| crystal | space group | theory | result |
|---|---|---|---|
| Al2PtRh | P4/mmm | r²SCAN | theoretical band gap 0.00 eV |
| blue gold (AuIn2) | - | GGA-PBEsol | bulk elastic modulus 70 GPa |